crystal  symmetry  case  functional  mean outward shift of the defect site's first shell of neighbours [Å]  largest shift of a host atom [Å]
CdTe2Zn  R3m  neutral Te monovacancy (next to 1 Cd and 3 Zn), 28-atom host supercell  PBE  0.007  1.561
CrGaO3  R3c  neutral O monovacancy, 40-atom host supercell  r2SCAN  -0.078  0.357
CdO4SnZn  Imma  neutral Cd-on-Sn antisite defect, 28-atom host supercell  PBEsol  0.154  0.189
Mo2SSeTe2  Cm  neutral Te monovacancy (site 1 of 4), 24-atom host supercell  rVV10  -0.084  0.107
Ga5N2As3  Cm  neutral Ga vacancy (next to 4 As), 30-atom cell  r2SCAN  -0.349  0.411
rock-salt InN  Fm-3m  neutral N monovacancy, 32-atom host supercell  PBE  0.023  0.023
AsSiTa  P4/nmm  neutral Ta monovacancy, 24-atom host supercell  PBE  -0.031  0.090
C5Mo2TaW2  P3m1  neutral W monovacancy (site 1 of 2), 40-atom host supercell  r2SCAN  0.105  0.129
Sn3SiGe4  P3m1  neutral Ge vacancy (site 2 of 4), 32-atom cell  PBEsol  -0.500  1.783
MAX-phase CGeTi2  -  neutral Ti monovacancy, 32-atom host supercell  r2SCAN  0.087  0.088
ZrSnS3Se  P3m1  neutral S-on-Sn antisite, 24-atom cell  r2SCAN+D3(BJ)  0.000  0.450
Li2CdZnP2  R3m  neutral P vacancy (next to 1 Cd, 4 Li and 3 Zn), 24-atom cell  PBE  -0.073  0.364